amorphous In-Zn oxide (In:Zn = 5:1), O atom (bonded to 3 In and 1 Zn; 3.60 Å from the defect) at an O vacancy (charge +2; the missing O was bonded to 4 In; nearest metals In at 2.1 Å, In at 2.4 Å, In at 2.6 Å, In at 3.1 Å and In at 3.1 Å) | r2SCAN (remark: not checked against measurements; a learned potential made the glass; without the cell's charged background, about 0.2 eV higher per unit of positive charge; with the core hole its sign may differ) | initial-state O 1s core-level binding energy shift relative to the O average in the defect-free film: 0.15 eV | initial-state ΔBE(O 1s) vs. the same atom without the defect: 0.00 eV
amorphous GaZnO_x (Ga/Zn = 1/5), O atom (bonded to 2 Ga and 1 Zn; to 2 Ga and 2 Zn without the defect; 2.91 Å from the defect) at an O vacancy holding two H (charge +2; as one H on metal and a hydroxyl; the missing O was bonded to 2 Ga and 1 Zn; nearest metals Ga at 1.7 Å, Zn at 2.0 Å, Ga at 2.9 Å, Zn at 3.0 Å and Ga at 3.3 Å) | r2SCAN (remark: not checked against measurements; a learned potential made the glass; without the cell's charged background, about 0.2 eV higher per unit of positive charge; with the core hole its sign may differ) | initial-state O 1s core-level binding energy shift relative to the O average in the defect-free film: 0.56 eV | initial-state ΔBE(O 1s) vs. the same atom without the defect: 0.09 eV
amorphous In-Ga-Zn oxide (In:Ga:Zn = 1:2:1), O atom (bonded to 2 Ga and 1 Zn; 3.94 Å from the defect) at an O vacancy holding two H (charge +2; as one H on metal and a hydroxyl; the missing O was bonded to 2 Ga and 1 Zn; nearest metals Ga at 1.6 Å, Zn at 2.7 Å, Ga at 2.8 Å, Ga at 2.8 Å and Ga at 3.1 Å) | r2SCAN (remark: not checked against measurements; a learned potential made the glass; without the cell's charged background, about 0.2 eV higher per unit of positive charge; with the core hole its sign may differ) | initial-state O 1s core-level binding energy shift relative to the O average in the defect-free film: 0.16 eV | initial-state ΔBE(O 1s) vs. the same atom without the defect: 0.24 eV
In-Ga-Zn oxide (amorphous, 4:1:1 metal atomic ratio), O atom (bonded to 4 In; 3.23 Å from the defect) at interstitial H (charge -1; as a hydroxyl; nearest metals In at 2.5 Å, In at 2.7 Å, In at 2.8 Å, In at 3.2 Å and In at 3.3 Å) | r2SCAN (remark: not checked against measurements; a learned potential made the glass; metals trap two of the electrons, and in HSE06 such forms are almost never as stable as charge +1; includes a lasting rearrangement of the glass; without the cell's charged background, about 0.2 eV higher per unit of positive charge; with the core hole its sign may differ) | initial-state O 1s core-level binding energy shift relative to the O average in the defect-free film: 0.02 eV | initial-state ΔBE(O 1s) vs. the same atom without the defect: -0.04 eV
In-Ga-Zn oxide (amorphous, 1:3:2 metal atomic ratio), O atom (of a hydroxyl; neighbours Ga at 1.91 Å (which has 4 O), Ga at 1.94 Å (5 O); H at 0.997 Å; 1.0 Å from the defect) at interstitial H (charge +1; as a hydroxyl; nearest metals Ga at 2.4 Å, Ga at 2.5 Å, Ga at 2.5 Å, Zn at 2.6 Å and In at 3.1 Å) | r2SCAN (remark: not checked against measurements; a learned potential made the glass; without the cell's charged background, about 0.2 eV higher per unit of positive charge; with the core hole its sign may differ) | initial-state O 1s core-level binding energy shift relative to the O average in the defect-free film: 1.40 eV | initial-state ΔBE(O 1s) vs. the same atom without the defect: 1.64 eV
In-Ga-Zn oxide (amorphous, 2:1:3 metal atomic ratio), O atom (neighbours Zn at 1.93 Å (which has 4 O), Zn at 2.01 Å (3 O), Zn at 2.07 Å (4 O), In at 2.21 Å (6 O); 3.2 Å from the defect) at interstitial H (charge -1; as H on metal; nearest metals Zn at 1.7 Å, Zn at 1.9 Å, Zn at 2.5 Å, Zn at 2.8 Å and Zn at 3.1 Å) | r2SCAN (remark: not checked against measurements; a learned potential made the glass; usually not the lowest form at this charge; includes a lasting rearrangement of the glass; without the cell's charged background, about 0.2 eV higher per unit of positive charge; with the core hole its sign may differ) | initial-state O 1s core-level binding energy shift relative to the O average in the defect-free film: -0.08 eV | initial-state ΔBE(O 1s) vs. the same atom without the defect: 0.67 eV
amorphous Ga-Zn oxide (Ga:Zn = 1:2), O atom (neighbours Ga at 1.78 Å (which has 4 O), Zn at 1.91 Å (4 O), Zn at 1.94 Å (5 O); 3.29 Å from the defect) at an O vacancy holding one H (charge -1; as H on metal; the missing O was bonded to 2 Ga and 1 Zn; nearest metals Zn at 1.8 Å, Ga at 1.9 Å, Ga at 2.1 Å, Zn at 2.7 Å and Ga at 3.4 Å) | r2SCAN (remark: not checked against measurements; a learned potential made the glass; metals trap two of the electrons, and in HSE06 such forms are almost never as stable as charge +1; without the cell's charged background, about 0.2 eV higher per unit of positive charge; with the core hole its sign may differ) | initial-state O 1s core-level binding energy shift relative to the O average in the defect-free film: -0.52 eV | initial-state ΔBE(O 1s) vs. the same atom without the defect: -0.59 eV
amorphous GaZnO_x (Ga/Zn = 5/1), O atom (neighbours Ga at 1.86 Å (which has 4 O), Ga at 1.96 Å (4 O), Zn at 2.06 Å (5 O), Ga at 2.13 Å (6 O); 2.61 Å from the defect) at an O vacancy holding one H (charge +1; as H on metal; the missing O was bonded to 3 Ga; nearest metals Ga at 1.8 Å, Ga at 2.1 Å, Ga at 2.9 Å, Ga at 3.1 Å and Ga at 3.7 Å) | r2SCAN (remark: not checked against measurements; a learned potential made the glass; includes a lasting rearrangement of the glass; without the cell's charged background, about 0.2 eV higher per unit of positive charge; with the core hole its sign may differ) | initial-state O 1s core-level binding energy shift relative to the O average in the defect-free film: 0.59 eV | initial-state ΔBE(O 1s) vs. the same atom without the defect: 0.97 eV
amorphous In-Ga-Zn oxide (In:Ga:Zn = 2:3:1), O atom (bonded to 1 In and 2 Ga; 2.65 Å from the defect) at interstitial H (charge -1; as a hydroxyl; nearest metals In at 2.6 Å, Ga at 2.6 Å, In at 2.7 Å, Ga at 2.8 Å and In at 2.8 Å) | r2SCAN (remark: not checked against measurements; a learned potential made the glass; metals trap two of the electrons, and in HSE06 such forms are almost never as stable as charge +1; includes a lasting rearrangement of the glass; without the cell's charged background, about 0.2 eV higher per unit of positive charge; with the core hole its sign may differ) | initial-state O 1s core-level binding energy shift relative to the O average in the defect-free film: 0.02 eV | initial-state ΔBE(O 1s) vs. the same atom without the defect: -0.29 eV
amorphous In-Ga oxide (In:Ga = 1:2), O atom (bonded to 2 In and 1 Ga; 3.94 Å from the defect) at interstitial H (charge +1; as a hydroxyl; nearest metals Ga at 2.3 Å, In at 2.4 Å, In at 2.6 Å, Ga at 2.7 Å and In at 2.9 Å) | r2SCAN (remark: not checked against measurements; a learned potential made the glass; without the cell's charged background, about 0.2 eV higher per unit of positive charge; with the core hole its sign may differ) | initial-state O 1s core-level binding energy shift relative to the O average in the defect-free film: -0.09 eV | initial-state ΔBE(O 1s) vs. the same atom without the defect: 0.24 eV
In-Ga-Zn oxide (amorphous, 5:1:6 metal atomic ratio), O atom (bonded to 2 In and 2 Zn; 3.21 Å from the defect) at interstitial H (charge +1; as a hydroxyl; nearest metals Zn at 2.5 Å, Zn at 2.5 Å, Zn at 2.5 Å, Zn at 2.6 Å and Zn at 2.8 Å) | r2SCAN (remark: not checked against measurements; a learned potential made the glass; includes a lasting rearrangement of the glass; without the cell's charged background, about 0.2 eV higher per unit of positive charge; with the core hole its sign may differ) | initial-state O 1s core-level binding energy shift relative to the O average in the defect-free film: 0.06 eV | initial-state ΔBE(O 1s) vs. the same atom without the defect: 0.04 eV
amorphous GaZnO_x (Ga/Zn = 1/1), O atom (bonded to 3 Ga; 3.37 Å from the defect) at an O vacancy (charge +2; the missing O was bonded to 2 Ga and 1 Zn; nearest metals Ga at 3.0 Å, Zn at 3.0 Å, Ga at 3.0 Å, Ga at 3.0 Å and Ga at 3.7 Å) | r2SCAN (remark: not checked against measurements; a learned potential made the glass; includes a lasting rearrangement of the glass; without the cell's charged background, about 0.2 eV higher per unit of positive charge; with the core hole its sign may differ) | initial-state O 1s core-level binding energy shift relative to the O average in the defect-free film: 0.55 eV | initial-state ΔBE(O 1s) vs. the same atom without the defect: 0.19 eV
In-Ga-Zn oxide (amorphous, 2:1:1 metal atomic ratio), O atom (bonded to 1 In, 1 Ga and 2 Zn; 2.80 Å from the defect) at an O vacancy holding one H (charge -1; as H on metal; the missing O was bonded to 2 In and 1 Ga; nearest metals In at 2.0 Å, In at 2.1 Å, Ga at 2.1 Å, Zn at 2.7 Å and Zn at 3.2 Å) | r2SCAN (remark: not checked against measurements; a learned potential made the glass; it may ionize in a larger cell; metals trap two of the electrons, and in HSE06 such forms are almost never as stable as charge +1; without the cell's charged background, about 0.2 eV higher per unit of positive charge; with the core hole its sign may differ) | initial-state O 1s core-level binding energy shift relative to the O average in the defect-free film: 0.30 eV | initial-state ΔBE(O 1s) vs. the same atom without the defect: -0.25 eV
amorphous In-Ga-Zn oxide (In:Ga:Zn = 2:2:1), O atom (bonded to 1 In, 1 Ga and 2 Zn; 3.36 Å from the defect) at interstitial H (charge +1; as a hydroxyl; nearest metals In at 2.7 Å, Zn at 2.9 Å, In at 3.0 Å, Zn at 3.0 Å and In at 3.0 Å) | r2SCAN (remark: not checked against measurements; a learned potential made the glass; includes a lasting rearrangement of the glass; without the cell's charged background, about 0.2 eV higher per unit of positive charge; with the core hole its sign may differ) | initial-state O 1s core-level binding energy shift relative to the O average in the defect-free film: 0.64 eV | initial-state ΔBE(O 1s) vs. the same atom without the defect: 0.13 eV
amorphous In-Zn oxide (In:Zn = 1:2), O atom (neighbours Zn at 1.93 Å (which has 3 O), Zn at 1.96 Å (4 O), Zn at 1.98 Å (4 O), In at 2.25 Å (6 O); 2.52 Å from the defect) at interstitial H (charge -1; as H on metal; nearest metals Zn at 1.9 Å, In at 1.9 Å, Zn at 1.9 Å, Zn at 3.2 Å and Zn at 3.2 Å) | r2SCAN (remark: not checked against measurements; a learned potential made the glass; usually not the lowest form at this charge; includes a lasting rearrangement of the glass; without the cell's charged background, about 0.2 eV higher per unit of positive charge; with the core hole its sign may differ) | initial-state O 1s core-level binding energy shift relative to the O average in the defect-free film: -0.11 eV | initial-state ΔBE(O 1s) vs. the same atom without the defect: -0.36 eV
In-Ga-Zn oxide (amorphous, 3:1:1 metal atomic ratio), O atom (bonded to 3 In and 1 Ga; 3.98 Å from the defect) at interstitial H (charge +1; as a hydroxyl; nearest metals Zn at 2.4 Å, Zn at 2.4 Å, In at 2.7 Å, In at 2.9 Å and Ga at 3.0 Å) | r2SCAN (remark: not checked against measurements; a learned potential made the glass; without the cell's charged background, about 0.2 eV higher per unit of positive charge; with the core hole its sign may differ) | initial-state O 1s core-level binding energy shift relative to the O average in the defect-free film: 0.60 eV | initial-state ΔBE(O 1s) vs. the same atom without the defect: 0.05 eV
amorphous In-Ga-Zn oxide (In:Ga:Zn = 3:2:1), O atom (bonded to 2 In and 1 Zn; to 2 In, 1 Ga and 1 Zn without the defect; 3.29 Å from the defect) at interstitial H (charge -1; as a hydroxyl; nearest metals Ga at 2.5 Å, In at 2.6 Å, Zn at 2.6 Å, Zn at 3.0 Å and In at 3.1 Å) | r2SCAN (remark: not checked against measurements; a learned potential made the glass; it may ionize in a larger cell; metals trap two of the electrons, and in HSE06 such forms are almost never as stable as charge +1; includes a lasting rearrangement of the glass; without the cell's charged background, about 0.2 eV higher per unit of positive charge; with the core hole its sign may differ) | initial-state O 1s core-level binding energy shift relative to the O average in the defect-free film: -0.22 eV | initial-state ΔBE(O 1s) vs. the same atom without the defect: -0.17 eV
amorphous GaZnO_x (Ga/Zn = 2/1), O atom (bonded to 2 Ga and 1 Zn; 3.18 Å from the defect) at interstitial H (charge -1; as H on metal; nearest metals Ga at 1.5 Å, Ga at 2.6 Å, Ga at 2.8 Å, Ga at 3.1 Å and Zn at 3.1 Å) | r2SCAN (remark: not checked against measurements; a learned potential made the glass; usually not the lowest form at this charge; includes a lasting rearrangement of the glass; without the cell's charged background, about 0.2 eV higher per unit of positive charge; with the core hole its sign may differ) | initial-state O 1s core-level binding energy shift relative to the O average in the defect-free film: 0.01 eV | initial-state ΔBE(O 1s) vs. the same atom without the defect: -0.14 eV
amorphous In-Ga oxide (In:Ga = 2:1), O atom (neighbours Ga at 1.83 Å (which has 4 O), In at 2.14 Å (7 O), In at 2.33 Å (5 O); H at 2.24 Å; 2.24 Å from the defect) at an O vacancy holding one H (charge -1; as H on metal; the missing O was bonded to 2 In and 1 Ga; nearest metals Ga at 1.6 Å, In at 1.9 Å, In at 2.4 Å, In at 3.1 Å and Ga at 3.1 Å) | r2SCAN (remark: not checked against measurements; a learned potential made the glass; metals trap two of the electrons, and in HSE06 such forms are almost never as stable as charge +1; without the cell's charged background, about 0.2 eV higher per unit of positive charge; with the core hole its sign may differ) | initial-state O 1s core-level binding energy shift relative to the O average in the defect-free film: -0.04 eV | initial-state ΔBE(O 1s) vs. the same atom without the defect: -0.67 eV
amorphous InZnO_x (In/Zn = 1/5), O atom (bonded to 1 In and 3 Zn; 3.37 Å from the defect) at interstitial H (charge -1; as a hydroxyl; nearest metals Zn at 2.5 Å, Zn at 2.6 Å, Zn at 2.6 Å, Zn at 2.7 Å and In at 2.7 Å) | r2SCAN (remark: not checked against measurements; a learned potential made the glass; it may ionize in a larger cell; metals trap two of the electrons, and in HSE06 such forms are almost never as stable as charge +1; includes a lasting rearrangement of the glass; without the cell's charged background, about 0.2 eV higher per unit of positive charge; with the core hole its sign may differ) | initial-state O 1s core-level binding energy shift relative to the O average in the defect-free film: -0.20 eV | initial-state ΔBE(O 1s) vs. the same atom without the defect: -0.52 eV
amorphous In-Zn oxide (In:Zn = 1:3), O atom (bonded to 1 In and 3 Zn; 3.44 Å from the defect) at an O vacancy (charge +2; the missing O was bonded to 4 Zn; nearest metals Zn at 2.2 Å, Zn at 2.4 Å, Zn at 2.5 Å, Zn at 2.8 Å and Zn at 3.5 Å) | r2SCAN (remark: not checked against measurements; a learned potential made the glass; without the cell's charged background, about 0.2 eV higher per unit of positive charge; with the core hole its sign may differ) | initial-state O 1s core-level binding energy shift relative to the O average in the defect-free film: 0.62 eV | initial-state ΔBE(O 1s) vs. the same atom without the defect: 0.21 eV
In-Ga-Zn oxide (amorphous, 2:1:2 metal atomic ratio), O atom (neighbours Ga at 1.87 Å (which has 4 O), Zn at 2.04 Å (4 O), In at 2.14 Å (5 O), In at 2.38 Å (6 O)), no defects, quench #5 | r2SCAN (remark: not checked against measurements; a learned potential made the glass) | initial-state O 1s core-level binding energy shift relative to the O average in the defect-free film: 0.68 eV
InGaZnO₄ in a low-density amorphous state at 4.75 g/cm³, O atom (bonded to 2 In and 1 Zn; 3.14 Å from the defect) at an O vacancy with one H 4.1 Å away (charge +1; as H on metal; the missing O was bonded to 2 Ga and 1 Zn; the metals nearest to the vacant site are Zn at 2.0 Å, Ga at 2.5 Å, Ga at 3.3 Å, In at 3.6 Å and In at 3.7 Å) | r2SCAN (remark: not checked against measurements; a learned potential made the glass; includes a lasting rearrangement of the glass; without the cell's charged background, about 0.2 eV higher per unit of positive charge; with the core hole its sign may differ) | initial-state O 1s core-level binding energy shift relative to the O average in the defect-free film: -0.40 eV | initial-state ΔBE(O 1s) vs. the same atom without the defect: 0.02 eV
In-Ga-Zn oxide (amorphous, 1:4:1 metal atomic ratio), O atom (bonded to 2 Ga and 1 Zn; 2.98 Å from the defect) (the higher in shift of 2 such) at an O vacancy holding one H (charge +1; as H on metal; the missing O was bonded to 2 Ga and 1 Zn; nearest metals Ga at 1.9 Å, Ga at 1.9 Å, Zn at 2.3 Å, Zn at 3.6 Å and Zn at 3.7 Å) | r2SCAN (remark: not checked against measurements; a learned potential made the glass; without the cell's charged background, about 0.2 eV higher per unit of positive charge; with the core hole its sign may differ) | initial-state O 1s core-level binding energy shift relative to the O average in the defect-free film: 0.35 eV | initial-state ΔBE(O 1s) vs. the same atom without the defect: 0.34 eV